Formula  Symmetry  Case  Theory  Remark  E_f [eV]
NbMo3As6  Cm  neutral B interstitial, 30-atom cell, from the pure elements  optB88-vdW  doubtful: it includes the strain energy of another functional's geometry  0.85
Nb2Mn3Ge  R-3m  neutral Mn vacancy (V_Mn), 24-atom simulation cell, with respect to the elemental phases  HSE06  doubtful: it includes the strain energy of another functional's geometry  -0.14
HfSnS3Te  Cm  neutral S vacancy (V_S) (site 6 of 6), 24-atom simulation cell, with respect to the elemental phases  PET-OMat-S (machine-learned potential)  doubtful: it includes the strain energy of another functional's geometry  3.73
HfPdIn2  P4/mmm  neutral Hf interstitial, 32-atom cell, from the pure elements  PBEsol  -  4.19